IrLaC2 in Cc | DFT (r2SCAN) | theoretical band gap with spin-orbit coupling 0.00 eV
Zn3RhSc3Ge2 in P-62m | DFT (r2SCAN) | states at the Fermi level 0.47 per eV per atom
Zn4VNb in F-43m | DFT (r2SCAN) | absorption of a small sphere in water (400 to 700 nm) 12 μm²/μm³ | absorption of a small sphere in water (700 to 1350 nm) 4.4 μm²/μm³
WYBa2O6 in R-3m | r²SCAN+U | electron mass (in the ab plane) 0.98 m_e | electron mass (along c) 0.90 m_e
Na2KPO3S in Cm | r²SCAN shifted to the HSE06 gap | onset of direct absorption at 1 per μm 5.76 eV | theoretical onset above band gap 0.35 eV | onset of direct absorption at 10 per μm 6.62 eV | direct absorption at 589 nm 0.00 per μm | efficiency of an ideal solar cell 0.5 μm thick by direct absorption 0.0 %
Pt6FeCr in P4/mmm | DFT (r2SCAN) | nearest neighbours (Fe–Pt) 2.73 Å | nearest neighbours (Pt–Pt) 2.73 Å | nearest neighbours (Cr–Pt) 2.76 Å
SbOF3 in Cmcm | r²SCAN+rVV10 | electrons per atom (filled shells, F 2p) 5.6 | band centre from the valence band top (filled shells, F 2p) -3.20 eV
HgPdNa in Imma | DFT (r2SCAN) | field gradient Vzz (Na) 0.29 ×10²¹ V/m² | field gradient's asymmetry (Na) 0.06 | quadrupole coupling size (Na) 0.721 MHz | highest NQR line (Na) 0.361 MHz | field gradient Vzz (Pd) -8.19 ×10²¹ V/m² | field gradient's asymmetry (Pd) 0.27
SnCu4Li3O8 in C2/m | DFT (r2SCAN) | states at the Fermi level per eV per atom of its element (Cu 3d) 0.18 | states at the Fermi level per eV per atom of its element (Sn 5s) 0.00 | states at the Fermi level per eV per atom of its element (Sn 5p) 0.004 | states at the Fermi level per eV per atom of its element (O 2p) 0.13
C10H4Cl8N2Zn in P42nm | r²SCAN+rVV10 | electrons per atom (filled shells, H 1s) 0.7 | band centre from the valence band top (filled shells, H 1s) -5.80 eV | electrons per atom (filled shells, Cl 3p) 5.2 | band centre from the valence band top (filled shells, Cl 3p) -2.29 eV
Cu3NiBa2Si2 in P3m1 | DFT (r2SCAN) | electrons per atom (filled shells, Si 3p) 3.8 | band centre from the Fermi level (filled shells, Si 3p) -3.12 eV
Ga2PdIrSr in I-4m2 | DFT (r2SCAN) | plasma frequency 4.27 eV | rms Fermi velocity 5.75 ×10⁵ m/s | resistivity times mean free path 16.3 ×10⁻¹⁶ Ω m² | lowest plasma frequency 3.77 eV | highest plasma frequency 5.12 eV | resistivity times mean free path along best axis 12.5 ×10⁻¹⁶ Ω m²
MnSr2BaS4 in Cmcm | r²SCAN+rVV10 | bulk modulus 50 GPa
W2GdTlO8 in C2/c | DFT (r2SCAN) | theoretical band gap 3.6 eV
YLa3Ba4Te8 in R-3m | r²SCAN+rVV10 | field gradient Vzz (La) 1.04 ×10²¹ V/m² | field gradient's asymmetry (La) 0.22 | quadrupole coupling size (La) 5.18 MHz | highest NQR line (La) 1.10 MHz | field gradient Vzz (Y) -0.14 ×10²¹ V/m² | field gradient's asymmetry (Y) 0.00
NiIrPt in P4/nmm | DFT (r2SCAN) | states at the Fermi level 1.04 per eV per atom